formula	space group	system	functional	net magnetization [μB/atom]
orthorhombic CrAu5	#65	-1.5% biaxial strain in the (001) plane	DFT-r2SCAN	0.00